Computed values

With scalar-relativistic r2SCAN, we obtain for an isolated pair of neutral V and Ba atoms (lowest electronic state found, spin-unrestricted) a ⟨S²⟩ at 0.3 Å of 0.76, a ⟨S²⟩ at 0.35 Å of 0.75, a ⟨S²⟩ at 0.4 Å of 8.76, a ⟨S²⟩ at 0.45 Å of 0.77, a ⟨S²⟩ at 0.5 Å of 0.76 and a ⟨S²⟩ at 0.6 Å of 0.75.
Calculations on a pair of neutral P and Rb atoms in vacuum (for the lowest-energy unrestricted determinant found) with scalar-relativistic r2SCAN yield a ⟨S²⟩ at 1.1 Å of 0.00, a ⟨S²⟩ at 1.2 Å of 0.00, a ⟨S²⟩ at 1.3 Å of 0.00, a ⟨S²⟩ at 1.4 Å of 0.00, a ⟨S²⟩ at 1.5 Å of 0.00 and a ⟨S²⟩ at 1.6 Å of 0.00.
Calculations on a pair of neutral Cd and Ba atoms in vacuum (for the lowest-energy unrestricted determinant found) with scalar-relativistic r2SCAN yield a ⟨S²⟩ at 0.35 Å of 2.01, a ⟨S²⟩ at 0.4 Å of 2.01, a ⟨S²⟩ at 0.45 Å of 2.01, a ⟨S²⟩ at 0.5 Å of 2.01, a ⟨S²⟩ at 0.6 Å of 1.67 and a ⟨S²⟩ at 0.7 Å of 0.00.
With scalar-relativistic r2SCAN, we obtain for an isolated pair of neutral Ba and Ta atoms (lowest electronic state found, spin-unrestricted) a ⟨S²⟩ at 0.9 Å of 0.76, a ⟨S²⟩ at 1 Å of 0.76, a ⟨S²⟩ at 1.1 Å of 0.76, a ⟨S²⟩ at 1.2 Å of 3.76, a ⟨S²⟩ at 1.3 Å of 3.76 and a ⟨S²⟩ at 1.4 Å of 3.76.
Calculations on a pair of neutral Na and La atoms in vacuum (for the lowest-energy unrestricted determinant found) with scalar-relativistic r2SCAN yield a ⟨S²⟩ at 0.2 Å of 2.00, a ⟨S²⟩ at 0.25 Å of 2.00, a ⟨S²⟩ at 0.3 Å of 2.01, a ⟨S²⟩ at 0.35 Å of 2.01, a ⟨S²⟩ at 0.4 Å of 2.01 and a ⟨S²⟩ at 0.45 Å of 2.01.
Calculations on a pair of neutral Ga and Ge atoms in vacuum (for the lowest-energy unrestricted determinant found) with scalar-relativistic r2SCAN yield a ⟨S²⟩ at 0.6 Å of 0.75, a ⟨S²⟩ at 0.7 Å of 0.75, a ⟨S²⟩ at 0.8 Å of 0.76, a ⟨S²⟩ at 0.9 Å of 0.76, a ⟨S²⟩ at 1 Å of 0.76 and a ⟨S²⟩ at 1.1 Å of 0.76.
Calculations on a pair of neutral Ta and Os atoms in vacuum (for the lowest-energy unrestricted determinant found) with scalar-relativistic r2SCAN yield a ⟨S²⟩ at 1.6 Å of 0.76, a ⟨S²⟩ at 1.8 Å of 0.76 and a ⟨S²⟩ at 2 Å of 0.77.
With scalar-relativistic r2SCAN, we obtain for an isolated pair of neutral Ne and Cd atoms (lowest electronic state found, spin-unrestricted) a ⟨S²⟩ at 1.8 Å of 0.00, a ⟨S²⟩ at 2 Å of 0.00, a ⟨S²⟩ at 2.2 Å of 0.00, a ⟨S²⟩ at 2.4 Å of 0.00, a ⟨S²⟩ at 2.6 Å of 0.00 and a ⟨S²⟩ at 2.8 Å of 0.00.